- an O vacancy with added 2 H near the interface of amorphous SiO2 on amorphous InGaZnO4, 2.2 Å into the amorphous InGaZnO4 from interface 1: HSE06 (remark: one site in one model; the passivant doesn't stay bonded at the defect; includes a wider rearrangement of the stack; an unsure charge correction; not checked against measurements) E_b (positive = bound) vs. 2 isolated interstitial H atoms 6.0 Å into a-InGaZnO₄, E_F at the CBM of a-InGaZnO₄ 0.26 eV